DFT results

Calculations on SnLi2MgSSe3 (space group Cm) with PBEsol yield a bulk modulus of 36 GPa.